With r2SCAN, we obtain for the (100) face of AuPt2Sc3 in P4/mmm, tetragonal (top layer half a plane of Pt2Au, then 3 Sc) a surface energy σ of 1.56 J m-2.

Calculations on substitutional magnesium on the zirconium site paired with substitutional yttrium on the zirconium site in monoclinic O2Zr with HSE06 yield a binding energy of the complex for (Mg_Zr-Y_Zr)^{1-} formed from Mg_Zr^{0} + Y_Zr^{1-} (isolated defects minus complex) of 0.20 eV and a binding energy of the complex for (Mg_Zr-Y_Zr)^{3-} formed from Mg_Zr^{2-} + Y_Zr^{1-} (isolated defects minus complex) of -0.25 eV.

With r2SCAN, we obtain for the (10-11) face of HgIn in R-3m, rhombohedral (top layer Hg, then In) a work function Φ of 4.12 eV.

Calculations on a randomly substituted solid solution of V5SSe3 in I4/m, tetragonal with r2SCAN (remark: The cell didn't keep the structure that is given, since the atoms of one kind of site moved 0.16 Å together, so its values are those of a distorted form) yield a mean bond length d_av(V–S) of 2.52 angstrom and a mean bond length d_av(V–Se) of 2.62 angstrom.